Computed values

Task: estimate the DFT-PBEsol result for Hf0.5Zr0.5O2 with the monoclinic P21/c structure, Ba acceptors on 6.25% of the cation sublattice, O-site vacancies (3.12%) providing charge compensation (εxx = εyy = 0% referred to the polar phase's (001) plane, this phase's own lowest-energy orientation, one SQS realization, Hf15Zr15Ba2O62) (remark: not checked against measurements).
Answer: theoretical band gap (counting any defect levels) 3.80 eV